First-principles data

Q: What does AM05 give for PtPdTe2Se2 in P2/m (1/1 superlattice)?
A: The E_f is -0.27 eV per atom.

Q: What does r2SCAN give for CuPt-ordered In2AsSb?
A: The E_f is -0.29 eV per atom.

Q: What does PBE give for Y4SbBi3 in Pm-3m?
A: The E_f is -0.98 eV per atom.

Task: estimate the PBE result for Mn6AgZnCN in P4mm (1 + 1 superlattice) (remark: doubtful: it includes the strain energy of another functional's geometry).
Answer: E_f -0.01 eV per atom

Q: What does optB86b-vdW give for Ti2CoRuPt2Cu2 in Pmmm (2/2 superlattice) (remark: doubtful: it includes the strain energy of another functional's geometry)?
A: The E_f is -0.49 eV per atom.

Task: estimate the PBEsol result for Zn4S2TeSe in P-4m2 (3/3 superlattice).
Answer: E_f -0.64 eV per atom

Q: What does r2SCAN give for Ti2TaNbSi2Ge2 in Pmm2 (1 + 1 superlattice) (remark: doubtful: it includes the strain energy of another functional's geometry)?
A: The E_f is -0.33 eV per atom.

Task: estimate the MACE-MPA-0 (machine-learned potential) result for Mg2ZnCdO4 in P-4m2 (2/2 superlattice).
Answer: E_f -2.05 eV per atom

Q: What does PET-OMAD-S (machine-learned potential) give for YAl2N3 in P-3m1?
A: The E_f is -1.33 eV per atom.

Task: estimate the PBE result for Ni2PtSi in Pmm2.
Answer: E_f -0.34 eV per atom

Task: estimate the PBEsol result for Cd2ZnHgS2Se2 in Pm (1/1 superlattice) (remark: doubtful: it includes the strain energy of another functional's geometry).
Answer: E_f -0.47 eV per atom

Q: What does PBE give for In2AlGaSb4 in R3m (2 + 2 superlattice)?
A: The E_f is -0.12 eV per atom.

Task: estimate the PBEsol result for YNiC2 in Amm2 (remark: doubtful: it includes the strain energy of another functional's geometry).
Answer: E_f -0.40 eV per atom

Task: estimate the optB86b-vdW result for HfTiSi2 in Cmmm.
Answer: E_f -0.48 eV per atom

Q: What does PBEsol give for LiTaNCl in P-6m2?
A: The E_f is -0.92 eV per atom.

Q: What does PBEsol give for InGa2P3 in P3m1?
A: The E_f is -0.31 eV per atom.